First-principles data

Compound	Case	Method	Remark	out-of-plane internal field E_int in the film (positive if parallel to the polarization) [MV/cm]
capacitor at V = 0 (film: wurtzite GaN (0001), both electrodes: CoSi2 (111) with Si termination)	film thickness 8 cation planes, fluorite CoSi2 electrodes strained to the film, sharp interfaces, single domain	RPBE on r²SCAN+rVV10 geometries	not checked against measurements; an electrode reconstructed; a band edge is near the Fermi level in r2SCAN+rVV10, so carriers may spill into the film	4.6
a shorted capacitor of polar (Pca21) Hf0.5Zr0.5O2 (001) between VO2-ended SrVO3(001) electrodes	8 cation planes thick, ordered alloy, cubic perovskite SrVO3 strained to fit the film, abrupt single-domain model, polarization counted from cubic fluorite	RPBE on r²SCAN+rVV10 geometries	not checked against measurements; the electrode is strained by up to 6.8%; an electrode reconstructed; sensitive to spin	0.4
(0001)-oriented wurtzite-type Ga0.67Sc0.33N between Ti(0001) electrodes at zero bias	monodomain film with 8 cation planes, chemically ordered with the minority cation in zigzag chains, lattice mismatch taken up by straining the hcp Ti	RPBE on r²SCAN+rVV10 geometries	not checked against measurements; an electrode reconstructed; an interface reacted	2.9
(0001)-oriented wurtzite-type AlN between Zr-terminated ZrB2(0001) electrodes at zero bias	single-domain film of 8 cation layers, abrupt interfaces, AlB2-type ZrB2 coherently strained to the film	self-consistent HSE06 on r²SCAN+rVV10 geometries	not checked against measurements; a hybrid is unreliable in the metal	13.0
P4mm KNbO3(001) slab between two LaO-terminated LaNiO3(001) electrodes held at the same potential	monodomain ferroelectric of 17 cation planes with NbO2 terminations, cubic-perovskite-type LaNiO3 epitaxially strained to it, atomically sharp interfaces	r²SCAN+rVV10	not checked against measurements; sensitive to the k-mesh; carriers spilled into the film in r2SCAN+rVV10, so barriers and fields reflect a pinned band edge, not the interface; rough, as the potential in the film isn't linear	-0.1
P4mm BaTiO3(001) slab between two SrO-terminated SrVO3(001) electrodes held at the same potential	monodomain ferroelectric of 17 cation planes with TiO2 terminations, cubic-perovskite-type SrVO3 epitaxially strained to it, atomically sharp interfaces	PBEsol on r²SCAN+rVV10 geometries	not checked against measurements; sensitive to spin; carriers spilled into the film in r2SCAN+rVV10, so barriers and fields reflect a pinned band edge, not the interface	-1.7
short-circuited MoN(0001)/Hf0.5Zr0.5O2(001)/MoN(0001) capacitor with a polar Pca2_1 film and N-terminated electrodes	8-cation-layer film, cation-ordered, MoN electrodes (NiAs structure) strained to the film's lattice, monodomain, sharp interfaces, polarization referenced to the cubic fluorite phase	TASK on r²SCAN+rVV10 geometries	not checked against measurements; the electrode is strained by up to 8.1%; an electrode reconstructed	2.5
a shorted capacitor of polar (Pca21) Hf0.5Zr0.5O2 (111) between Ru(0001) electrodes	6 cation planes thick, ordered alloy, hcp Ru strained to fit the film, abrupt single-domain model, polarization counted from cubic fluorite, with 1 O removed for each outermost cation at its top interface, polarized away from the top interface	TASK on r²SCAN+rVV10 geometries	not checked against measurements	3.3
a shorted capacitor of wurtzite Al0.86Sc0.14N (0001) between Ru(0001) electrodes	8 cation planes thick, ordered alloy with zigzag chains of the rarer cation, hcp Ru strained to fit the film, abrupt single-domain model	LDA on r²SCAN+rVV10 geometries	not checked against measurements	1.7
short-circuited NiAl(110)/wurtzite GaN(0001)/NiAl(110) capacitor	single-domain film of 8 cation layers, abrupt interfaces, CsCl-type NiAl coherently strained to the film	r²SCAN+rVV10	not checked against measurements; a band edge is near the Fermi level in r2SCAN+rVV10, so carriers may spill into the film	4.7
a shorted capacitor of polar (Pca21) ZrO2 (111) between Cu(111) electrodes	6 cation planes thick, fcc Cu strained to fit the film, abrupt single-domain model, polarization counted from cubic fluorite	r²SCAN+rVV10	not checked against measurements; the electrode is strained by up to 5.3%	-0.9
a shorted capacitor of polar (Pca21) HfO2 (001) between Pd(111) electrodes	8 cation planes thick, fcc Pd strained to fit the film, abrupt single-domain model, polarization counted from cubic fluorite	TASK on r²SCAN+rVV10 geometries	not checked against measurements; the electrode is strained by up to 5.3%; an electrode reconstructed	2.6
thin-film AlN(0001) capacitor (wurtzite phase, SrO-terminated SrNbO3(001) electrodes, short-circuited)	single-domain ferroelectric 8 cation planes thick, misfit taken up by straining cubic perovskite SrNbO3, abrupt interfaces	r²SCAN+rVV10	not checked against measurements; the electrode is strained by up to 5.7%; an electrode reconstructed; sensitive to spin	-18.3
BaTiO3(001) thin-film capacitor (polar tetragonal P4mm phase) with Ir-terminated IrAl(001) electrodes at zero bias (short circuit)	17 cation-containing layers, BaO facing the electrodes, IrAl of CsCl type strained into registry with the film, atomically abrupt, monodomain	RPBE on r²SCAN+rVV10 geometries	not checked against measurements; the electrode is strained by up to 6.2%; carriers spilled into the film in r2SCAN+rVV10, so barriers and fields reflect a pinned band edge, not the interface	2.7
a shorted capacitor of tetragonal (P4mm) PbTiO3 (001) between Ru-ended RuAl(001) electrodes	17 cation planes thick, ending in PbO, CsCl-type RuAl strained to fit the film, abrupt single-domain model	LDA on r²SCAN+rVV10 geometries	not checked against measurements; the electrode is strained by up to 8.0%; a band edge may be pinned at the Fermi level	0.3
short-circuited TaC(111)/Hf0.5Zr0.5O2(001)/TaC(111) capacitor with a polar Pca2_1 film and Ta-terminated electrodes	8 cation layers, ordered alloy, rock-salt TaC strained to match the film, abrupt interfaces, single domain, polarization referenced to cubic fluorite	r²SCAN+rVV10	not checked against measurements	3.3
short-circuited NbN(111)/Hf0.5Zr0.5O2(001)/NbN(111) capacitor with a polar Pca2_1 film and N-terminated electrodes	8 cation layers, ordered alloy, rock-salt NbN strained to match the film, abrupt interfaces, single domain, polarization referenced to cubic fluorite	LDA on r²SCAN+rVV10 geometries	not checked against measurements; an electrode reconstructed	7.2
(001)-oriented polar orthorhombic Hf0.5Zr0.5O2 (space group Pca2_1) between short-circuited (110)-oriented tungsten electrodes	8 cation planes thick, ordered alloy, bcc W strained to fit the film, single domain, polarization counted from cubic fluorite, with Si in place of all the outermost cations at its top interface, polarized away from the top interface	LDA on r²SCAN+rVV10 geometries	not checked against measurements; an interface reacted	1.5
capacitor at V = 0 (film: wurtzite GaN (0001), both electrodes: NbN (111) with Nb termination)	film with 8 cation planes, rocksalt NbN coherently strained to it, no domain walls	PBEsol in Quantum ESPRESSO on r²SCAN+rVV10 geometries	not checked against measurements; an interface reacted; a band edge is near the Fermi level in r2SCAN+rVV10, so carriers may spill into the film	-3.0
a shorted capacitor of wurtzite Al0.67Sc0.33N (0001) between Si-ended NiSi2(111) electrodes	8 cation planes thick, ordered alloy with zigzag chains of the rarer cation, fluorite-type NiSi2 strained to fit the film, abrupt single-domain model	r²SCAN+rVV10	not checked against measurements	0.7
P4mm BaTiO3(001) slab between two SrO-terminated SrRuO3(001) electrodes held at the same potential	17 cation planes thick, ending in TiO2, cubic perovskite SrRuO3 strained to fit the film, abrupt single-domain model, with Al in place of all the outermost cations at its top interface, polarized toward the top interface	TASK on r²SCAN+rVV10 geometries	not checked against measurements; sensitive to spin	0.3
short-circuited Rh(001)/Hf0.5Zr0.5O2(001)/Rh(001) capacitor with the film in the ferroelectric Pca2_1 phase	ferroelectric: ordered alloy, 8 cation layers, single domain, electrodes: FCC Rh strained to the ferroelectric, interfaces: abrupt, polarization reference: cubic fluorite	PBEsol on r²SCAN+rVV10 geometries	not checked against measurements; the electrode is strained by up to 6.2%; an electrode reconstructed	2.1
tetragonal BaTiO3(001) thin film (space group P4mm) with gold (001) top and bottom electrodes shorted together	17 cation planes thick, ending in TiO2, fcc Au strained to fit the film, abrupt single-domain model	LDA on r²SCAN+rVV10 geometries	not checked against measurements; sensitive to the k-mesh; carriers spilled into the film in r2SCAN+rVV10, so barriers and fields reflect a pinned band edge, not the interface	-0.4
tetragonal PbTiO3(001) thin film (space group P4mm) with chromium (001) top and bottom electrodes shorted together	17 cation layers, TiO2-terminated, bcc Cr strained to match the film, abrupt interfaces, single domain	r²SCAN+rVV10	not checked against measurements; carriers spilled into the film in r2SCAN+rVV10, so barriers and fields reflect a pinned band edge, not the interface	-1.7